{"formula": "KLiMgSiS4", "sg": "Pca21", "xc": "r2SCAN+rVV10", "crystallographic density D_x [g cm⁻³]": 2.14, "E_coh [eV per atom]": 4.03}
{"formula": "AgCuZnAlS4", "sg": "I-4", "case": "wavelength: 1064, thickness: 10", "xc": "r2SCAN+rVV10", "reflectance difference between polarizations at 1064 nm [points]": 40}